Simulation summary

The Be_Si–Sc_Si complex in 4H-silicon carbide (4H polytype, charge 0, spin 1/2, on the quasi-cubic site of Si and the quasi-cubic site of Si, about C1 symmetry, nucleus: Si with 4 C at 1.85 to 1.90 Å, 4.01 Å from the atom with the most spin, mean of 2 alike) was studied in DD-PBE0 on HSE06 geometries (remark: the isotropic part lacks core polarization), where its isotropic ²⁹Si hyperfine coupling a equals -13.4 MHz and its axial ²⁹Si hyperfine coupling b (A∥ = a + 2b) equals -1.57 MHz.